DFT results

Formula, Space group, System, Theory, Remark, Result
MnP-type PtSi (100), -, film 11.1 angstroms in thickness, revPBE, doubtful: it includes the strain energy of another functional's geometry, surface energy 1.40 J m-2
Cd3Sc, P63/mmc, -, DFT-PBEsol, -, DOS near EF (about ±0.4 eV) 0.571 states/eV per atom
Pb4SnSe5, I4/mmm, -, vdW-DF-cx, doubtful: it includes the strain energy of another functional's geometry, formation energy from the elements -0.60 eV atom⁻¹
AuCuSn8, C222, "(010) surface, 17.4 Å film", MACE-MPA-0 (machine-learned potential), -, surface energy 0.32 J m-2
TaNb2C3, P-3m1, -, BLYP, -, DOS near EF (about ±0.4 eV) 0.347 states/eV per atom
chalcopyrite SnCdAs2 (110), -, film 4.3 angstroms in thickness, DFT-PBE, -, surface energy 0.38 J m-2
Ge2Sc2Se5, P-3m1, "free-standing 2D crystal, 2-layer stack", DFT-HSE06, -, theoretical energy gap 1.28 eV
SnO2, -, "(110) film, about 7 Å thick, with Hf for the outermost Sn", DFT-PBEsol, -, ionization potential 6.09 eV
cubic Laves phase Al2Ca, -, "substitutional Ga on the Al site, 1 out of 16", DFT-PBE, -, DOS near EF (about ±0.4 eV) 0.499 states/eV per atom
GaAgNiMn, P4mm, -, DFT-PBE, -, theoretical energy gap 0.00 eV
TiSrBaO4, I4mm, "neutral O vacancy defect (site 1 of 3), simulation box of 35 atoms", DFT-PBEsol, "doubtful: the moment doesn't fit the electron count, so bands are partly filled on this k-mesh", net spin magnetization integrated over the cell 1.109 μB; largest local spin magnetic moment μ_spin 0.086 μB
CuPt-ordered In0.5Ga0.5As (11-20), R3m, film 4.2 angstroms in thickness, PBE+D3, -, electron affinity 3.69 eV